DFT results

r2SCAN predicts that a Va_Si-C_Si pair in c-silicon (charge -2, C1 but nearly Cs symmetry, local vibrational mode: the highest of 2) (remark: the ground state's spin is unsure) has a harmonic frequency of 784 cm⁻¹, a harmonic frequency calculated in the 64-atom host supercell with one k-point of 774 cm⁻¹ and a vibrational frequency in the harmonic approximation with the defect's C labelled as ¹³C rather than ¹²C of 759 cm⁻¹.